First-principles data

1. Mo2Co5Rh (Amm2): PBEsol electronic DOS in a window of about ±0.2 eV centered on the Fermi energy 0.787 states/eV per atom, spin polarization P close to the Fermi level -0.50 %, maximum local spin moment 0.483 μ_B
2. GeSnO2I2 (P4mm), at the lattice parameters of GeSnO2Br2: rev-vdW-DF2 electronic DOS in a window of about ±0.2 eV centered on the Fermi energy 0.544 states/eV per atom